Calculated properties

Within rev-vdW-DF2, Al(acac)(CH₃)₂ fragment (acac = acetylacetonate) on the Al/Ru-terminated RuAl(110) surface (acac: acetylacetonate) is found to have a minimum bond length from adsorbed-species aluminum to surface ruthenium of 2.57 Å, a shortest bond from adsorbate Al to surface Al of 2.73 Å, a minimum bond length from adsorbed-species carbon to surface ruthenium of 2.11 Å, a minimum bond length from adsorbed-species oxygen to surface aluminum of 1.94 Å, a minimum bond length from adsorbed-species oxygen to surface ruthenium of 2.21 Å and a max. Al-C bond length (adsorbate) of 2.18 Å.